Q: What does DFT (r2SCAN) give for the tetragonal RuNiAl3 (100) surface [I4mm] (10.7 Å film)?
A: The density of electronic states g(E) within roughly 0.2 eV on either side of the Fermi level is 0.420 states/eV per atom.

In experiments on TlCl (Pm-3m), the electronic permittivity is 5.1 (square of refractive index) and the refractive index is 2.247 (at 589 nm, 298 K).
Task: estimate the DFT-PBEsol result for TlCl [Fm-3m].
Answer: ⟨ε_∞⟩ 4.144, zero-frequency electronic refractive index (directional average) 2.036 and refractive index difference n_e − n_o 0.000

Task: estimate the r2SCAN+SOC result for neutral Cu on the Sn site (Cu(Sn)) in hexagonal Cu3Sn [P63/mmc] (24-atom cell, Cu-rich) (remark: doubtful: it includes the strain energy of another functional's geometry).
Answer: E_form 0.45 eV

Task: estimate the DFT-PBEsol result for the trigonal PtSeTe (11-20) surface [P3m1] (7.8 Å film).
Answer: vacuum work function 5.05 eV

Q: What does DFT-PBE give for BaSrHf2O6 [I-42m]?
A: The volume is 14.5 Å³/atom.

As measured, SiO2 (amorphous) has an ionisation energy of 9.4 eV.
Task: estimate the HSE06@PBE result for a (0001) slab of quartz (SiO2) [P3221] (9.1 Å film).
Answer: ionisation energy 9.73 eV

Task: estimate the DFT (LDA) result for the tetragonal GeSe2 (110) surface [I-42d] (6.4 Å film).
Answer: CBM depth below vacuum 4.50 eV

Q: What does PET-OMat-S (machine-learned potential) give for luzonite-type In0.25Ga0.75P [P-43m]?
A: The volume is 22.2 Å³/atom.

Q: What does DFT (LDA) give for a free-standing 2D crystal of monoclinic W2MoS4Se2 [Cm] (2 layers) (remark: doubtful)?
A: The CBM depth below vacuum is 4.23 eV.

Q: What does DFT-PBEsol give for the rhombohedral ordered PbS0.5Te0.5 (11-20) surface [R-3m] (6.5 Å film)?
A: The vacuum work function is 4.40 eV.

Task: estimate the DFT-PBE result for monoclinic ordered Na0.5Li0.5CoO2 [C2/m].
Answer: average bond length from Co to its 6 closest atoms 1.945 angstrom

Task: estimate the PBE+D3(BJ) result for a sheet of WMoO4 [Cm] (1 layer).
Answer: CBM depth below vacuum 5.34 eV